{"formula": "Al₃Ni₂", "sg": "P-3m1", "case": "freestanding 1.2 nm thick membrane with (11-20) surface orientation, made, 6-layer slab at 300 K, current in the [1-100] direction", "xc": "r²SCAN", "remark": "not checked against measurements", "width-normalized ballistic conductance [G₀/nm]": 8.10, "ballistic conductance per unit area [×10¹⁵ S/m²]": 0.523, "ballistic conductance per area normalized to the bulk value": 0.909, "conductivity relative to bulk at the same constant relaxation time": 0.598}